Computed values

## Na₂ThF₆ (P-62m)
r²SCAN results
cell parameter a: 5.947 Å
lattice parameter c: 3.822 Å

## GeSb₂Te₄ (R3m), 2D slab, 1L nanosheet
SCAN results
remark: doubtful
conduction band minimum below the vacuum level: 4.3 eV

## 1T-NbSe₂
r2SCAN+D3(BJ) results
cell parameter a: 3.481 Å
lattice parameter c: 6.237 Å
measured: a = 3.53, c = 6.29 Å (1T)

## CaCl₂, (001) slab, around 10 angstroms thick, outermost calcium swapped out for barium
GGA-PBEsol results
mean NN distance: 2.732 Å
distance between the outermost atomic planes: 8.592 Å
distance from a substituted site to the nearest host atom in the film: 2.887 Å

## rutile WO2 (P42/mnm), (100) surface, 10.0 Å film
PET-OMAD-S (machine-learned potential) results
E_surf: 1.7 J/m²

## rhombohedral graphite (C) (R-3m)
rev-vdW-DF2 results
lowest q = 0 optical phonon frequency ν_opt (minus sign if imaginary): 852.4 cm^-1

## ordered Zn₀.₇₅Cd₀.₂₅Te (P6₃mc)
r²SCAN results
remark: doubtful: it includes the strain energy of another functional's geometry
formation energy referenced to the P63mc phases of CdTe and ZnTe: 7.622 meV/atom

## TiGeO₄ (Cmmm)
PBE0+D3(BJ) results
theoretical energy gap: 3.7 eV

## Sb₂Se₂Te, 2D slab
MS2 results
VBM depth below vacuum: 5.5 eV

## InAlO3 (R32)
r²SCAN results
electron band mass: 0.28 mₑ

## Co₂NiSi₆ (P-3m1), neutral cobalt antisite on the nickel site (CoNi), 36-atom supercell
r2SCAN+rVV10 results
remark: doubtful
D(E) averaged from about 0.4 eV below to about 0.4 eV above EF: 0.236 states/eV per atom

## zinc-blende SnC
GGA-PBEsol results
ΔEf: 0.8 eV per atom

## karelianite (V₂O₃), (0001) slab, d_slab = 7.1 Å
GGA-PBEsol results
remark: doubtful
net magnetization: 0.7 μB per atom

## ordered Ga₀.₅Al₀.₅As₀.₂₅P₀.₇₅ (Fmm2)
r²SCAN results
bulk elastic modulus: 85 GPa

## tetragonal WSi₂ (I4/mmm), (100) slab, d_slab = 8.1 Å
WC results
remark: doubtful: it includes the strain energy of another functional's geometry
E_surf: 2.9 J/m²

## TiPdZn₂ (P4/mmm)
GGA-PBE results
D(E) averaged from about 0.4 eV below to about 0.4 eV above EF: 0.756 states/eV per atom